formula & space group & functional & magnetic moment per atom [μB/atom] \\
\hline
K2Pu2HfTe6 (potassium plutonium hafnium telluride) & C2/m & r2SCAN+rVV10 & 0.0 \\